{"compound": "InGa2AlSb4", "space_group": "Pmm2, #25", "system": "Te replacing Sb (TeSb) (next to 2 Ga and 2 In), substituted fraction x = 1/16", "method": "GGA-PBEsol", "lattice constant a [Å]": 4.400, "lattice constant b [Å]": 8.875, "lattice constant c [Å]": 6.261, "mean distance from the doped site to its 4 nearest neighbours [Å]": 2.828, "change in volume per atom [%]": 1.204}
{"compound": "GaAl3N3P(11-20) surface", "space_group": "P3m1, #156", "system": "5.0 Å thick film", "method": "r²SCAN", "computed band gap [eV]": 1.48}
{"compound": "InGa5Se6", "space_group": "Cm, #8", "system": "nanosheet, layer count 1", "method": "r2SCAN+D3(BJ)", "remark": "doubtful", "electron affinity [eV]": 3.66}
{"compound": "1T-TiSe2", "space_group": "P-3m1", "system": "Bi substituting for Se, 1 in 18", "method": "DFT-LDA", "density of states within about 0.4 eV of the Fermi level [states/eV per atom]": 0.453}
{"compound": "In3PAsSb(010) surface", "space_group": "Cm, #8", "system": "8.7 Å thick film", "method": "HSE", "electron affinity [eV]": 3.59}
{"compound": "InAlGaN3", "space_group": "Cc, #9", "method": "r2SCAN+D3(BJ)", "Vickers hardness (empirical estimate) [GPa]": 14.62, "longitudinal speed of sound in a polycrystal [km/s]": 7.369, "transverse speed of sound in a polycrystal [km/s]": 4.090, "elastic Debye temperature [K]": 590.3}
{"compound": "PbSb2O6", "space_group": "P-31m", "method": "MACE-MPA-0 (machine-learned potential)", "formation energy [eV per atom]": -1.61}
{"compound": "4Hc-tantalum diselenide", "space_group": "P6_3mc, #186", "system": "nanosheet, layer count 1", "method": "r²SCAN", "density of states within about 0.2 eV of the Fermi level [states/eV per atom]": 0.773}
{"compound": "Ge2SeTe", "space_group": "P2_1/m, #11", "system": "nanosheet, layer count 1", "method": "HSE06@PBE", "electron affinity [eV]": 3.46}
{"compound": "CaSiGe", "space_group": "R3m, #160", "method": "r²SCAN", "density of states within about 0.2 eV of the Fermi level [states/eV per atom]": 0.188, "mean Fermi velocity [10⁵ m/s]": 4.088}
{"compound": "Zr3TaC4", "space_group": "Pm-3m, #221", "method": "RPBE", "remark": "doubtful: it includes the strain energy of another functional's geometry", "energy of mixing from TaC and ZrC in the Fm-3m structure [meV/atom]": -11.78}
{"compound": "InGaSe2", "space_group": "Cm, #8", "method": "PBE+D3(BJ)", "lattice constant a [Å]": 33.25, "lattice constant b [Å]": 3.894, "lattice constant c [Å]": 6.754, "density [g/cm³]": 5.312, "mean distance to the nearest neighbour [Å]": 2.541, "β of the conventional cell [°]": 101.7}